Simulation summary

LAK on r²SCAN geometries predicts that an O atom (bonded to 2 In and 2 Zn at 1.92 to 2.33 Å) in non-crystalline In-Zn oxide of metal composition In:Zn = 1:2 (defect-free, quenched sample 5) (remark: such values missed their lab check; a learned potential made the glass) has a nuclear quadrupole coupling constant C_Q of ¹⁷O of -2.58 MHz.
LAK on r²SCAN geometries gives an O atom (bonded to 2 In and 2 Zn; 3.25 Å from the defect) at interstitial H (charge -1; as H on metal; nearest metals Zn at 1.7 Å, In at 1.9 Å, Zn at 2.7 Å, Zn at 2.8 Å and Zn at 3.0 Å) in non-crystalline In-Zn oxide of metal composition In:Zn = 1:5 (remark: such values missed their lab check; a learned potential made the glass; usually not the lowest form at this charge; includes a lasting rearrangement of the glass) a nuclear quadrupole coupling constant C_Q of ¹⁷O of 2.66 MHz.